DFT results

PBE+rVV10L gives a neutral Cu_i center in InAlN2 (space group P3m1) (36-atom cell, from the pure elements) (remark: doubtful: it includes the strain energy of another functional's geometry) a defect formation enthalpy ΔHf of 3.70 eV. DFT (PBEsol) predicts that a neutral V_S center (site 2 of 6) in CdZn5S6 (space group P3m1) (48-atom cell, from the pure elements) has a defect formation enthalpy ΔHf of 3.71 eV. DFT (PBE) predicts that a neutral N vacancy in AlN (space group F-43m) (32-atom cell, Al-rich) has a defect formation enthalpy ΔHf of 2.96 eV. r2SCAN meta-GGA predicts that a neutral V_Sn center (site 2 of 2) in Sn3Se2Te (space group Immm) (30-atom cell, from the pure elements) (remark: doubtful) has a defect formation enthalpy ΔHf of 0.08 eV. DFT (PBEsol) predicts that a neutral v_Y center in Y2GaVO7 (space group Cm) (33-atom cell, from the pure elements) has a defect formation enthalpy ΔHf of 14.34 eV. MACE-MPA-0 (machine-learned potential) gives a neutral Ag interstitial in hcp Ag (space group P63/mmc) (36-atom cell, from the pure elements) a defect formation enthalpy ΔHf of 3.17 eV. r2SCAN meta-GGA predicts that a neutral He_i center in LuThAl6 (space group P-6m2) (24-atom cell, from the pure elements) has a defect formation enthalpy ΔHf of 3.10 eV. DFT (PBEsol) predicts that a neutral V_Ge center (site 1 of 3) in Sn5SiGe6 (space group P31m) (36-atom cell, from the pure elements) has a defect formation enthalpy ΔHf of 1.85 eV. PET-OMat-S (machine-learned potential) predicts that a neutral H_i center in NaPt3B (space group P6/mmm) (30-atom cell, from the pure elements) has a defect formation enthalpy ΔHf of 0.03 eV. vdW-DF-cx gives a neutral Sn_i center in stannite copper cadmium tin selenide (space group I-42m) (32-atom cell, from the pure elements) (remark: doubtful: it includes the strain energy of another functional's geometry) a defect formation enthalpy ΔHf of 2.16 eV. TPSS predicts that a neutral V_Sb center (site 7 of 7) in InGa4Al2Sb7 (space group Cm) (42-atom cell, from the pure elements) (remark: doubtful: it includes the strain energy of another functional's geometry) has a defect formation enthalpy ΔHf of 2.41 eV. MACE-MPA-0 (machine-learned potential) gives a neutral V_Ga center in CuPt-type InGaAs2 (28-atom cell, from the pure elements) a defect formation enthalpy ΔHf of 1.92 eV. DFT (PBE) predicts that a neutral V_Ti center in TiAl2 (space group Cmmm) (36-atom cell, Ti-rich) has a defect formation enthalpy ΔHf of 2.07 eV. optB88-vdW gives a neutral V_Ti center (site 1 of 2) in Ti4HgPbC2 (space group P-6m2) (32-atom cell, from the pure elements) (remark: doubtful: it includes the strain energy of another functional's geometry) a defect formation enthalpy ΔHf of 3.75 eV. r2SCAN meta-GGA predicts that a neutral V_W center (next to 3 Ge and 7 Si) in W3GeSi5 (space group Fmm2) (27-atom cell, from the pure elements) has a defect formation enthalpy ΔHf of 2.82 eV. DFT-LDA gives a neutral V_Hf center in HfNbC2 (space group Pmmn) (32-atom cell, from the pure elements) (remark: doubtful: it includes the strain energy of another functional's geometry) a defect formation enthalpy ΔHf of 7.74 eV. DFT (PBEsol) gives a neutral Na vacancy (6-fold site) in Na2SO4 (space group Cmcm) (28-atom cell, from the pure elements) a defect formation enthalpy ΔHf of 4.81 eV. MACE-MPA-0 (machine-learned potential) gives a neutral V_Si center in ZnSiN2 (zinc silicon nitride) (space group R3m) (28-atom cell, from the pure elements) (remark: doubtful: it includes the strain energy of another functional's geometry) a defect formation enthalpy ΔHf of 5.24 eV. DFT-LDA predicts that a neutral Mo_Ti center in TiMoSeTe3 (space group P3m1) (24-atom cell, from the pure elements) (remark: doubtful: it includes the strain energy of another functional's geometry) has a defect formation enthalpy ΔHf of 1.82 eV. SevenNet-l3i5 (machine-learned potential) gives a neutral V_Al center (site 2 of 3) in GaAl5As6 (space group Pmm2) (24-atom cell, from the pure elements) a defect formation enthalpy ΔHf of 2.56 eV. DFT (PBEsol) gives a neutral Ba vacancy in BaTiO3 (space group Pm) (30-atom cell, from the pure elements) a defect formation enthalpy ΔHf of 8.98 eV. PET-OMat-S (machine-learned potential) predicts that a neutral V_Ge center (site 1 of 3) in Ge3Si3N8 (space group Pm) (28-atom cell, from the pure elements) has a defect formation enthalpy ΔHf of 8.62 eV. SevenNet-0+D3(BJ) (machine-learned potential) gives a neutral V_O center (next to 1 Al, 2 Ga and 1 Zn) in Zn2Ga3AlO8 (space group R-3m) (28-atom cell, from the pure elements) a defect formation enthalpy ΔHf of 5.85 eV. DFT (PBE) gives a neutral Al vacancy (site 3 of 3) in Ga3Al3NAs5 (space group Pmm2) (24-atom cell, from the pure elements) a defect formation enthalpy ΔHf of 3.47 eV. DFT-LDA gives a neutral V_Zn center in MgZnO2 (space group P-4m2) (32-atom cell, from the pure elements) (remark: doubtful) a defect formation enthalpy ΔHf of 6.53 eV. DFT (PBE) predicts that a neutral N_i center in HfZr2N3 (space group P-3m1) (24-atom cell, from the pure elements) (remark: doubtful: it includes the strain energy of another functional's geometry) has a defect formation enthalpy ΔHf of 3.34 eV. DFT (PBE) gives a neutral Al vacancy (next to 9 Al and 3 Cu) in TaCuAl10 (space group P-1) (36-atom cell, from the pure elements) (remark: doubtful: it includes the strain energy of another functional's geometry) a defect formation enthalpy ΔHf of 0.19 eV. r2SCAN meta-GGA gives a neutral V_Ni center in C16 Zr2Ni (24-atom cell, Ni-rich) (remark: doubtful: it includes the strain energy of another functional's geometry) a defect formation enthalpy ΔHf of 1.97 eV. DFT-LDA gives a neutral V_N center in Cu4NH (space group P-42m) (under +1.2% of biaxial strain in the (001) plane, 24-atom cell, from the pure elements) (remark: doubtful: it includes the strain energy of another functional's geometry) a defect formation enthalpy ΔHf of -0.89 eV. r2SCAN meta-GGA gives a neutral B_i center in ZrBr3 (zirconium(III) bromide) (space group P63/mcm) (24-atom cell, Zr-rich) (remark: doubtful: it includes the strain energy of another functional's geometry) a defect formation enthalpy ΔHf of 3.83 eV. PET-MAD-S 1.6 (machine-learned potential) predicts that a neutral V_N center (site 2 of 4) in Sc2AlN3 (space group C2/m) (24-atom cell, from the pure elements) has a defect formation enthalpy ΔHf of 3.78 eV. r2SCAN meta-GGA gives a neutral O vacancy (site 3 of 4) in Fe2TeSO8F2 (space group C2) (28-atom cell, from the pure elements) (remark: doubtful: it includes the strain energy of another functional's geometry) a defect formation enthalpy ΔHf of 2.74 eV.